DFT results

Crystal  Space group  System  Theory  Average DOS within approximately ±0.2 eV of the Fermi level [states/eV per atom]  Spin polarization around the Fermi energy [%]  Highest spin magnetic moment among all atomic sites [Bohr magnetons]
(110) VSnO₄ surface  I4₁md, No. 109  9.2 Å film  DFT-PBEsol  0.310  59.67  0.802